With DFT (r2SCAN), we obtain for defect chalcopyrite HgGa2Te4 [I-4, #82] a shear modulus of 18 GPa and a Young's modulus of 45 GPa. Calculations on a (11-20)-oriented surface of hexagonal Al1 Cu1 Ho1 [P-62m, #189] with DFT (r2SCAN) yield a surface energy of 1.51 J/m2. Calculations on monoclinic Se2 Tb1 [P2_1/c, #14] with DFT (r2SCAN) yield a volume of 23.3 Å³/atom. With HSE06 with spin-orbit coupling where it matters, over all directions, we obtain for orthorhombic Mg3 Mo1 N4 [Pmn2_1, #31] a mean electron effective mass of 3.34 m_e.